Computed values

Al2Au in Fm-3m, cubic, interstitial He atom, ground-state configuration, He adjacent to 8 Al and 6 Au by DFT-r2SCAN → Bader charge on He -0.11 e, V_Bader(He) 5.6 Å^3